Compound, System, Functional, Remark, C_Q(²H) [MHz], Quadrupole asymmetry parameter η
amorphous InGaZnO4, "H atom (of a hydroxyl; nearest O at 0.963 and 2.53 Å; its O has In at 2.12 Å (which has 6 O), In at 2.12 Å (6 O)) at an O vacancy holding two H (charge +2; as one H on metal and a hydroxyl; the missing O was bonded to 2 Ga and 1 Zn; nearest metals Ga at 1.8 Å, Ga at 1.9 Å, Zn at 2.5 Å, Zn at 3.9 Å and Ga at 3.9 Å)", LAK on r2SCAN geometries, "such values missed their lab check, which had only other elements; a learned potential made the glass", 0.312, 0.07
amorphous In-Ga-Zn oxide (In:Ga:Zn = 1:1:4), "H atom (of a hydroxyl; nearest O at 0.973 and 2.60 Å; its O has Zn at 1.98 Å (which has 5 O), Zn at 1.99 Å (4 O)) at interstitial H (charge -1; as a hydroxyl; nearest metals Zn at 2.2 Å, Zn at 2.4 Å, Zn at 2.4 Å, Ga at 2.6 Å and In at 2.9 Å)", HSE06 on r2SCAN geometries, "such values missed their lab check, which had only other elements; a learned potential made the glass; it may ionize in a larger cell; metals trap two of the electrons, and in HSE06 such forms are almost never as stable as charge +1", 0.280, 0.04